Computed values

monoclinic La2CdIrO6 in P21/c by PBE -> magnetic moment 0.10 μB per atom
Li2ZrTeO6 in R3 by r²SCAN+rVV10 -> formation energy -2.35 eV per atom
tetragonal MgAl2Te4 in I-4 by HSEsol -> calculated band gap 2.87 eV
rhombohedral Ni3RhO6 in R3 by r2SCAN -> density 6.62 g/cm³, energy above competing phases 25 meV/atom, cohesive energy 4.69 eV/atom, states at Fermi level 0.28 per eV per atom
orthorhombic RbCrHfF7 in Amm2 by r²SCAN+U -> largest atomic moment 3.18 μB, magnetisation 0.00 T, lead of parallel spins over the best other order -1 meV per magnetic atom
orthorhombic BaZn2BiAs in Pnma by r2SCAN -> volume 26.4 Å³ per atom
Y2Fe3Co in P63/mmc by PBE -> volume 16.1 Å³ per atom
orthorhombic ZrTi2N3I3 in Pmmn by r²SCAN+rVV10 -> density 5.10 g/cm³, cohesive energy 5.31 eV/atom
hexagonal barium hafnium sulfide (BaHfS3) in P63/mmc by r²SCAN+rVV10 -> density 5.48 g/cm³, energy above competing phases 65 meV/atom, cohesive energy 5.73 eV/atom
monoclinic AcPtH5 in P21 by r2SCAN -> volume 11.6 Å³ per atom
hexagonal NaNbO2 in P63/mmc by PBEsol -> density 5.68 g/cm³
monoclinic Sr4Ni2Cr2O11 in C2/m by r2SCAN -> density 5.05 g/cm³, energy above competing phases 37 meV/atom, cohesive energy 5.26 eV/atom